First-principles data

Compound  System  Method  Remark  E_seg relative to the same defect in bulk CuAl₂ (negative = bound) [eV]
diffusion of the Cu vacancy along the coincidence interface of Al-terminated θ-CuAl2(001) with two sheets of graphene  cell matching 3:20, misorientation 15°, strain on graphene 3.5%/-0.4%  r2SCAN+rVV10  the same calculation in r2SCAN missed its lab check; an idealized interface  0.15
diffusion of the Cu vacancy along the coincidence interface of Al-terminated θ-CuAl2(001) with Ti(0001)  commensurate 3:15 supercell, rotated 15°, with Ti strained 0.1%/-3.6%  r2SCAN meta-GGA  this method missed its lab check; an idealized interface; metastable, as the host can rebuild around the defect; the host has moments that may be an artifact; not relaxed in its magnetic state; the interface was relaxed in a higher electronic state  -0.45
diffusion of the interstitial F along the (211) twin boundary in θ-CuAl2  -  DFT (PBEsol)  not checked against measurements  -0.42